First-principles data

Calculations on anorpiment (arsenic trisulfide) with r²SCAN+rVV10 yield a net magnetic moment of 0.0 μB per atom. With r²SCAN+U, we obtain for LaNiF7 (P312, #149) a net magnetic moment of 0.0 μB per atom. With r²SCAN+rVV10, we obtain for RbLiP (I4/mmm, #139) a net magnetic moment of 0.0 μB per atom. With DFT-r2SCAN, we obtain for BaHoCo2O5 (P4/mmm) (remark: 4f moments left out) a net magnetic moment of 0.0 μB per atom. Calculations on AuGa4 (I4/mmm) with DFT-r2SCAN yield a net magnetic moment of 0.0 μB per atom. Calculations on MgBe2Cl6 (C2/c, #15) with DFT-r2SCAN yield a net magnetic moment of 0.0 μB per atom. Calculations on LiNiAlSi (F-43m, #216) with DFT-PBEsol yield a net magnetic moment of 0.0 μB per atom. Calculations on SrMgGe (P4/nmm) with r²SCAN+rVV10 yield a net magnetic moment of 0.0 μB per atom. Calculations on Bi4Ni3Se3 (R-3m, #166) with DFT-r2SCAN yield a net magnetic moment of 0.0 μB per atom. With DFT-r2SCAN, we obtain for Ba2CaUO6 (P21/c) a net magnetic moment of 0.0 μB per atom. Calculations on LiPaF6 (Fm-3m, #225) with DFT-r2SCAN yield a net magnetic moment of 0.0 μB per atom. Calculations on CdGeTe2 (R-3m, #166) with HSE06+D3 yield a net magnetic moment of 0.0 μB per atom. With DFT-r2SCAN, we obtain for Sc3AgN (Pm-3m) a net magnetic moment of 0.2 μB per atom. Calculations on Ti2PN (P63/mmc) with DFT-r2SCAN yield a net magnetic moment of 0.0 μB per atom. With r²SCAN+rVV10, we obtain for Ba2GaSn3H (P3m1, #156) a net magnetic moment of 0.0 μB per atom. Calculations on YPd3H (P63/mmc) with DFT-r2SCAN yield a net magnetic moment of 0.0 μB per atom. Calculations on La2GeCl2 (C2/m, #12) with r²SCAN+rVV10 yield a net magnetic moment of 0.0 μB per atom. Calculations on RbCuCdI6 (P2, #3) with r²SCAN+rVV10 yield a net magnetic moment of 0.0 μB per atom. Calculations on SbAsSe3 (R3m, #160) with DFT-r2SCAN yield a net magnetic moment of 0.0 μB per atom. Calculations on Cr2Ti2CN3 (R-3m, #166) with DFT-r2SCAN yield a net magnetic moment of 0.0 μB per atom. With DFT-r2SCAN, we obtain for LuNiBN (P4/nmm, #129) a net magnetic moment of 0.0 μB per atom. Calculations on HgICl (Pmm2, #25) with HSE06+D3 yield a net magnetic moment of 0.0 μB per atom. Calculations on Cs3Rb(O2)2 (C2, #5) with r²SCAN+rVV10 yield a net magnetic moment of 0.0 μB per atom. With optB86b-vdW, we obtain for PbBi2Po2S2 (R-3m) a net magnetic moment of 0.0 μB per atom.